Calculated properties

| Formula | Space group | Theory | Unscreened Drude plasma frequency ħω_p [eV] | Minimum Drude plasma frequency over polarization directions [eV] | Lowest bulk plasmon energy [eV] | −ε$_{1}$/ε$_{2}$ at 633 nm | α$_{s}$ (opaque sample) [%] | Visible transmittance T$_{vis}$ at a film thickness of 10 nm [%] |
|---|---|---|---|---|---|---|---|---|
| SrY5Ag6 | Cmmm | DFT (r2SCAN) | 4.29 | 4.11 | 11.15 | 0.73 | 38 | 56 |